According to r²SCAN+rVV10, the etch step (*O)2SiF2 + HF(g) → (*O)SiF3 + *OH (HF breaking the Si-O back bond) on amorphous SiO2 with 4.1 × 10¹⁴ F atoms/cm² (reacting Si: initial d(Si-F) = 1.56, 1.58 Å, d(Si-O) = 1.60, 1.61 Å, 1.61 Å bond broken, 1.45 nm² supercell) (remark: one edge is a state of the slab's back; one patch of a glass that a learned potential made; one site of one small amorphous model; the surface is metastable, as it has a lower form) has an E_HOMO − E_vac of the slab before reaction of -8.84 eV and a slab LUMO energy vs. vacuum before the reaction step of -2.35 eV.
At the HISS level, a-In-Zn-O (In:Zn = 1:2) containing an O_i defect (at a site where it rests at charge 0 as a peroxide ion, with O bonded to Zn at 1.95 Å, Zn at 2.30 Å, In at 2.31 Å, and O bonded to Zn at 1.93 Å, Zn at 2.11 Å, Zn at 2.41 Å, Fermi level at the conduction band minimum, against ½O2) (remark: a learned potential made the glass; not checked against measurements, and a related check on crystals missed; one site in one model) shows a formation energy at charge 0 of 0.34 eV and a formation energy at charge -2 of -1.65 eV.
At the hybrid DFT (HSE06) level, a Re-on-Zr substitution in m-ZrO2 (most stable geometry for each charge state) (remark: not checked against measurements) shows a charge-state +1 relaxation volume, Fermi level pinned to the valence band edge of -5.7 Å³ and a V_rel (q = +1, E_F = CBM) of -6.3 Å³.
At the DFT (r2SCAN) level, an O atom (bonded to 2 In, 1 Ga and 1 Zn; 3.22 Å from the defect) at an O vacancy holding one H (charge -1; as H on metal; the missing O was bonded to 3 In and 1 Ga; nearest metals Ga at 1.6 Å, In at 2.2 Å, In at 2.4 Å, In at 2.5 Å and Ga at 3.4 Å) in amorphous In-Ga-Zn oxide (In:Ga:Zn = 2:1:2) (remark: such values missed their lab check; a learned potential made the glass; the structure isn't a minimum in HSE06; it may ionize in a larger cell; metals trap two of the electrons, and in HSE06 such forms are almost never as stable as charge +1) shows an oxygen-17 quadrupolar coupling C_Q of 2.21 MHz and a η (EFG) of 0.30.
According to HSE06 on r²SCAN geometries, diamond (space group Fd-3m) doped with 0.781 at.% substitutional nitrogen on carbon sites (1.4×10²¹ atoms/cm³) (periodic dopant array, charge state q = 0, cell fixed to the undoped r2SCAN lattice, local symmetry 3m, no SOC) (remark: not checked against measurements) has a net magnetic moment per dopant of 1 Bohr magnetons, an on-site magnetic moment of nitrogen of 0.17 Bohr magnetons and a magnetic moment on the neighbours of N of 0.41 Bohr magnetons.
According to DFT (PBEsol), Al_Hf in a-HfO2 between platinum electrodes with (111) surfaces (in a-HfO2, 3.1 Å from the outermost atomic plane of the electrode at interface 1, coordinated by 6 O, 9.9×10¹³ cm⁻²) (remark: one site in one model) has a number of electrons transferred from the defect to the electrode (Bader) of -0.38 and a charge state of the Al atom by Bader charge partitioning of 2.54 e.
According to ωB97M-V//ωB97X-D3(BJ), the gas-phase dissociation SeMeBr⁺ → SeMe + Br⁺ (remark: not checked against measurements) has a ΔE_diss(0 K) of 5.16 eV.
At the HSE06 ΔSCF level, an O atom (bonded to 2 Si at 1.63 to 1.65 Å with an angle of 157°; 4.6 Å from the defect's centre; 0.5 Å into the amorphous SiO2 from the interface) at a regular Si-Si bond with added 2 F (charge 0; 1.1 Å into the Si from the interface) in a stack of model 2 of the SiO2/Si(001) interface (remark: atoms' shifts narrowly missed their lab check; one small model of the interface) shows an O 1s CLS vs. mean BE inside defect-free a-SiO2 of -0.91 eV.
At the HSE06-D3(BJ)//r²SCAN+rVV10 level, the etch step (*Si)SiF3 → *SiF + SiF2(g) (SiF2 leaving) on H-terminated Si(111) with one H per top-layer Si atom (cell area 1.15 nm²) (remark: r2SCAN+rVV10 missed its lab check on desorption) shows a reaction energy to the separated products of 2.41 eV and an energy of the desorbed gaseous product relative to its adsorbed state of 0.35 eV.
According to LAK on r²SCAN geometries, a Zn atom (bonded to 4 O; 3.53 Å from the defect) at an O vacancy holding one H (charge -1; as H on metal; the missing O was bonded to 1 In and 2 Ga; nearest metals Ga at 2.0 Å, In at 2.1 Å, Ga at 2.2 Å, Ga at 2.6 Å and Ga at 3.4 Å) in a-In–Ga–Zn–O with cation ratio In:Ga:Zn = 2:3:1 (remark: such values missed their lab check; a learned potential made the glass; it may ionize in a larger cell; metals trap two of the electrons, and in HSE06 such forms are almost never as stable as charge +1; the sign means little, as η is near 1) has a QCC C_Q for Zn-67 of 20.1 MHz.
According to r²SCAN with a full core hole, an O atom (neighbours Ga at 1.88 Å (which has 4 O), Zn at 1.95 Å (4 O), Ga at 1.98 Å (4 O), Zn at 2.26 Å (5 O)) in amorphous InGaZnO4 (defect-free, quenched sample 5, 1 eV broadening, energy scale calibrated to ZnO's measured peak) (remark: not checked against measurements; a learned potential made the glass) has an O K-edge XAS cross section at the maximum of the sole peak of 1.27 Mb.
According to hybrid DFT (HSE06), Ti5Ge3 in P63/mcm (r2SCAN structure) has a ρ₀λ product along a (constant mean free path approximation) of 30.1 ×10⁻¹⁶ Ω m², a (ρ₀λ)_c, constant mean free path of 18.9 ×10⁻¹⁶ Ω m² and a ρ×λ figure of merit (constant mean free path, from the isotropic average of the conductivity tensor) of 25.2 ×10⁻¹⁶ Ω m².
At the DFT (r2SCAN) level, an In atom (with a share of the trapped electrons; neighbours O at 2.05, 2.10 and 2.23 Å; nearest metal In at 2.82 Å; 4.08 Å from the defect) at an O vacancy holding one H (charge -1; as H on metal; the missing O was bonded to 3 In and 1 Zn; nearest metals Zn at 1.7 Å, In at 2.1 Å, In at 2.4 Å, In at 2.5 Å and In at 3.5 Å) in amorphous In-Ga-Zn oxide (In:Ga:Zn = 3:1:2) (remark: a learned potential made the glass; it may ionize in a larger cell; metals trap two of the electrons, and in HSE06 such forms are almost never as stable as charge +1) shows a n_s(defect) − n_s(no defect) within the same atom's sphere of 0.20.
At the HSE06+rVV10 on r²SCAN+rVV10 geometries level, one Rh adatom on free-standing monolayer 1H-MoS2 with a 21.8° pentagon/heptagon tilt grain boundary (S-S bonded) (remark: not checked against measurements; assumes that the spin changes freely; leaving the opening costs more) shows an energy barrier for passing through the monolayer from its lowest-energy site of 2.04 eV.
According to ωB97M-V//ωB97X-D3(BJ), the gas-phase dissociative ionization e⁻ + HfBr(NMe2)2 → Hf(NMe2)2 + Br⁺ + 2 e⁻ (remark: not checked against measurements) has a thermodynamic threshold energy at 0 K of 16.10 eV.
According to RPBE, a single Cu adatom at a close-packed step of Mo(110) (remark: the same calculation in r2SCAN+rVV10 missed its lab check on barriers) has an E_a for hopping on the upper terrace of 0.200 eV, a diffusion barrier for hopping along the lower step edge of 0.296 eV, a step-edge crossing barrier for a downward hop, referenced to the adatom at the upper edge of 0.410 eV, an additional step-edge barrier for hopping down, taken as descent saddle energy minus terrace saddle energy of 0.288 eV, a push-out barrier for step descent, from the upper edge of 1.025 eV and an Ehrlich–Schwoebel barrier for exchange (step-descent saddle energy minus terrace saddle energy) of 0.903 eV.
At the DFT (r2SCAN) level, a Hf-on-Mg substitution in MgO in Fm-3m, cubic (most stable geometry for each charge state) (remark: the supercell may bias an open shell's anisotropy; not checked against measurements) shows a lowest eigenvalue of the elastic dipole tensor in charge state 0 (positive for lattice expansion) of 6.5 eV, an intermediate eigenvalue of the elastic dipole tensor in charge state 0 (positive for lattice expansion) of 9.9 eV and a maximum eigenvalue of the elastic dipole tensor P_ij for q = 0 (positive = expansive) of 15.1 eV.
At the ωB97X-D3(BJ) level, gaseous BMe2(NMe2) (name: (dimethylamino)dimethylborane) shows a vibrational zero-point energy of 4.413 eV.
According to r²SCAN+rVV10, pseudomorphic Fe on bare TiN(111), ending in Ti has a lower principal epitaxial strain with respect to its own bcc (110) (positive = tensile) of 4.6 %, a first principal misfit strain (the higher of the two), film vs own bcc (110), positive for stretching of 28.1 % and an in-plane misfit strain with respect to fcc (111) of the same atomic volume (positive in tension) of 17.4 %.
According to ωB97M-V//ωB97X-D3(BJ), the gas-phase dissociation Ge(NHMe)(NEtMe)⁻ → Ge(NEtMe) + NHMe⁻ (remark: not checked against measurements; the ion is at best metastable) has a ΔE_diss(0 K) of 2.69 eV.
According to ωB97X-D3(BJ), gaseous ZrCl2(NH2)2 (name: diamidodichlorozirconium) has a vibrational zero-point energy of 1.409 eV.
According to r²SCAN+rVV10//rev-vdW-DF2, RhCl on O-precovered Rh(111) (6.0 O/nm²) (A = 1.01 nm²) (remark: the same calculation in rev-vdW-DF2 missed its lab check on clean surfaces; the slab's lower magnetic state isn't used) has an E_f [reference phases: Rh(s), HCl(g), H2(g)] of 0.25 eV and a ΔE_ads relative to the clean surface (positive = weaker adsorption) of 0.15 eV.
At the RPBE level, BH3 adsorbed on the clean RuAl(110) surface (molecularly adsorbed at 1.00 per nm²) (remark: partly dissociated, with a bond stretched by over 18%) shows a d_min(B_ads-Ru_surf) of 2.19 Å.
According to r²SCAN+rVV10, a short-circuited TaN(111)/ZnO(0001)/TaN(111) capacitor with a wurtzite film and Ta-terminated electrodes (t = 8 cation layers, B1 TaN strain-matched to the film, single-domain state) (remark: not checked against measurements; an interface reacted; sensitive to the k-mesh; carriers spilled into the film in r2SCAN+rVV10, so barriers and fields reflect a pinned band edge, not the interface) has a mid-film electric displacement of 85.0 μC/cm2.